Simulation summary

Formula, System, Theory, Remark, "Free-surface segregation energy, ΔE_seg^FS, relative to substitutional solute in bulk Mo, for the lowest-energy site on either fracture surface (negative = segregation favored) [eV]"
Au at the Σ13 (431) symmetric tilt grain boundary about [-111] in bcc Mo, areal solute density 1/1.01 nm⁻², r²SCAN, not checked against measurements, -2.17